hybrid DFT (HSE06) gives SrFeO₂Cl [No. 12] a calculated minimum direct energy gap of 3.66 eV. hybrid DFT (HSE06) predicts that CmH₂Br [No. 166] has a calculated minimum direct energy gap of 3.05 eV and a calculated E_g^SOC of 2.57 eV. hybrid DFT (HSE06) gives MgAl₂O₄ [No. 8] a calculated minimum direct energy gap of 6.52 eV and a calculated E_g^SOC of 6.47 eV. r2SCAN+rVV10 predicts that Cs2HfBr4Cl2 [C2/m] has a calculated minimum direct energy gap of 3.74 eV and a calculated E_g^SOC of 3.66 eV. hybrid DFT (HSE06) gives Cs2ReBr2Cl4 [I4/mmm] a calculated minimum direct energy gap of 3.06 eV. hybrid DFT (HSE06) predicts that PdSe2O5 [C2/c] has a calculated minimum direct energy gap of 2.86 eV and a calculated E_g^SOC of 2.84 eV. DFT (r2SCAN) predicts that Cu2ZnTiS4 [I-42m] has a calculated minimum direct energy gap of 0.99 eV. hybrid DFT (HSE06) predicts that Na₄EuSi₂Se₆ [No. 5] has a calculated minimum direct energy gap of 2.64 eV. hybrid DFT (HSE06) gives CaNpVO₆ [No. 15] a calculated minimum direct energy gap of 3.48 eV. r2SCAN+rVV10 gives Na2Mg(SO3)2·2H2O [P-1] a calculated minimum direct energy gap of 5.55 eV. hybrid DFT (HSE06) predicts that CuOsF6 [R-3] has a calculated minimum direct energy gap of 0.46 eV. hybrid DFT (HSE06) gives GdAu₂(SO₄)₄ [No. 12] a calculated minimum direct energy gap of 2.08 eV and a calculated E_g^SOC of 1.94 eV. hybrid DFT (HSE06) gives Mn₃CrP₆Te₂O₂₄ [No. 1] a calculated minimum direct energy gap of 3.13 eV and a calculated E_g^SOC of 2.62 eV. hybrid DFT (HSE06) gives K2RhTe3O12 [R-3m] a calculated minimum direct energy gap of 1.85 eV. hybrid DFT (HSE06) gives CuSiF₆·4H₂O [No. 14] a calculated minimum direct energy gap of 5.32 eV. hybrid DFT (HSE06) predicts that Rb₂Rh₂NpS₆ [No. 12] has a calculated minimum direct energy gap of 2.25 eV.